First-principles data

* TiNb3N4(211) surface (space group Pm-3m), half a layer of Nb2N2 termination above TiNbN2: r²SCAN surface energy 2.2 J/m²
* MgZn3S4 (space group I-42m), S vacancy (V_{S}): r²SCAN with HSE06 band edges emission width at 300 K (electron capture at charge +1) 0.57 eV
* thortveitite-type scandium pyrogermanate (space group C2/m), Sb atom occupying a Ge lattice site (Sb_{Ge}): DD-RSH-CAM (remark: The perfect crystal gains by a distortion that a defect or a carrier set off in another calculation, so it is probably unstable at 0 K, and these numbers are for the undistorted form) transition level above valence band (+1/-1) 5.46 eV, transition level below conduction band (+1/-1) 2.57 eV
* barytocalcite barium calcium carbonate(100) surface, O termination above 2 O, from the bulk band edges: r²SCAN electron affinity 0.7 eV